{"formula": "Ca₄AgInN₂", "sg": "Amm2, No. 38", "xc": "r2SCAN meta-GGA", "states at the Fermi level per eV per atom of its element (Ca 3d)": 0.11, "states at the Fermi level per eV per atom of its element (Ag 4d)": 0.032, "states at the Fermi level per eV per atom of its element (In 5s)": 0.035, "states at the Fermi level per eV per atom of its element (In 5p)": 0.81, "states at the Fermi level per eV per atom of its element (N 2p)": 0.083}
{"formula": "Zr₂Ag₃Au₂", "sg": "Cmmm, No. 65", "xc": "r2SCAN meta-GGA", "states at the Fermi level per eV per atom of its element (Zr 4d)": 1.34, "states at the Fermi level per eV per atom of its element (Ag 4d)": 0.070, "states at the Fermi level per eV per atom of its element (Au 5d)": 0.089}
{"formula": "Pd₂ZnAl", "sg": "P4/mmm, No. 123", "xc": "r2SCAN meta-GGA", "states at the Fermi level per eV per atom of its element (Pd 4d)": 0.23, "states at the Fermi level per eV per atom of its element (Zn 3d)": 0.007, "states at the Fermi level per eV per atom of its element (Al 3p)": 0.35}
{"formula": "Nb4GaAl", "sg": "P4/mcc", "xc": "r2SCAN meta-GGA", "states at the Fermi level per eV per atom of its element (Nb 4d)": 0.75, "states at the Fermi level per eV per atom of its element (Ga 4s)": 0.009, "states at the Fermi level per eV per atom of its element (Ga 4p)": 0.12, "states at the Fermi level per eV per atom of its element (Al 3p)": 0.12}
{"formula": "TiNb₂Ge", "sg": "Cmcm, No. 63", "xc": "r2SCAN meta-GGA", "states at the Fermi level per eV per atom of its element (Ti 3d)": 1.05, "states at the Fermi level per eV per atom of its element (Nb 4d)": 0.58, "states at the Fermi level per eV per atom of its element (Ge 4s)": 0.008, "states at the Fermi level per eV per atom of its element (Ge 4p)": 0.11}
{"formula": "CaY₁₅O₂₄", "sg": "C2, No. 5", "xc": "r2SCAN meta-GGA", "states at the Fermi level per eV per atom of its element (Ca 3d)": 0.031, "states at the Fermi level per eV per atom of its element (Y 4d)": 0.020, "states at the Fermi level per eV per atom of its element (O 2p)": 0.55}
{"formula": "La₃PtGe₃", "sg": "C2/m, No. 12", "xc": "r2SCAN meta-GGA", "states at the Fermi level per eV per atom of its element (La 5d)": 0.43, "states at the Fermi level per eV per atom of its element (La 4f)": 0.048, "states at the Fermi level per eV per atom of its element (Pt 5d)": 0.13, "states at the Fermi level per eV per atom of its element (Ge 4s)": 0.016, "states at the Fermi level per eV per atom of its element (Ge 4p)": 0.16}
{"formula": "CaCu₂Zn₁₀", "sg": "Fmmm, No. 69", "xc": "r2SCAN meta-GGA", "states at the Fermi level per eV per atom of its element (Ca 3d)": 0.96, "states at the Fermi level per eV per atom of its element (Cu 3d)": 0.11, "states at the Fermi level per eV per atom of its element (Zn 3d)": 0.009}
{"formula": "CaCo₂C₂", "sg": "I4/mmm, No. 139", "xc": "r2SCAN meta-GGA", "states at the Fermi level per eV per atom of its element (Ca 3d)": 0.11, "states at the Fermi level per eV per atom of its element (Co 3d)": 0.28, "states at the Fermi level per eV per atom of its element (C 2p)": 0.18}
{"formula": "La₅Pd₂In", "sg": "I4/mcm, No. 140", "xc": "r2SCAN meta-GGA", "states at the Fermi level per eV per atom of its element (La 5d)": 0.91, "states at the Fermi level per eV per atom of its element (La 4f)": 0.094, "states at the Fermi level per eV per atom of its element (Pd 4d)": 0.13, "states at the Fermi level per eV per atom of its element (In 5s)": 0.032, "states at the Fermi level per eV per atom of its element (In 5p)": 0.52}
{"formula": "Hf₄VZn₃", "sg": "P4/mmm, No. 123", "xc": "r2SCAN meta-GGA", "states at the Fermi level per eV per atom of its element (Hf 5d)": 0.41, "states at the Fermi level per eV per atom of its element (V 3d)": 0.45, "states at the Fermi level per eV per atom of its element (Zn 3d)": 0.007}
{"formula": "Y2Sc4Ga3N3", "sg": "C2/c", "xc": "r2SCAN meta-GGA", "states at the Fermi level per eV per atom of its element (Y 4d)": 0.32, "states at the Fermi level per eV per atom of its element (Sc 3d)": 0.32, "states at the Fermi level per eV per atom of its element (Ga 4s)": 0.017, "states at the Fermi level per eV per atom of its element (Ga 4p)": 0.12, "states at the Fermi level per eV per atom of its element (N 2p)": 0.016}
{"formula": "Sc₆GeSi₂Se₃", "sg": "C2/m, No. 12", "xc": "r2SCAN meta-GGA", "states at the Fermi level per eV per atom of its element (Sc 3d)": 0.21, "states at the Fermi level per eV per atom of its element (Ge 4s)": 0.001, "states at the Fermi level per eV per atom of its element (Ge 4p)": 0.17, "states at the Fermi level per eV per atom of its element (Si 3p)": 0.16, "states at the Fermi level per eV per atom of its element (Se 4p)": 0.046}
{"formula": "Rh₂CuB", "sg": "Cmcm, No. 63", "xc": "r2SCAN meta-GGA", "states at the Fermi level per eV per atom of its element (Rh 4d)": 1.02, "states at the Fermi level per eV per atom of its element (Cu 3d)": 0.34, "states at the Fermi level per eV per atom of its element (B 2p)": 0.10}
{"formula": "Hf2RhPt", "sg": "Cmcm", "xc": "r2SCAN meta-GGA", "states at the Fermi level per eV per atom of its element (Hf 5d)": 0.48, "states at the Fermi level per eV per atom of its element (Rh 4d)": 0.27, "states at the Fermi level per eV per atom of its element (Pt 5d)": 0.12}
{"formula": "MnNi12Cu3", "sg": "P4/mmm", "xc": "r2SCAN meta-GGA", "states at the Fermi level per eV per atom of its element (Mn 3d)": 0.21, "states at the Fermi level per eV per atom of its element (Ni 3d)": 0.80, "states at the Fermi level per eV per atom of its element (Cu 3d)": 0.25}